amorphous In-Ga-Zn oxide (In:Ga:Zn = 1:1:4), Zn atom (bonded to 5 O; 3.32 Å from the defect) at interstitial H (charge +1; as a hydroxyl; nearest metals Zn at 2.3 Å, Ga at 2.4 Å, Ga at 2.7 Å, Zn at 2.8 Å and Zn at 3.2 Å) by LAK on r²SCAN geometries (remark: such values missed their lab check; a learned potential made the glass; includes a lasting rearrangement of the glass) → QCC C_Q for Zn-67 -13.6 MHz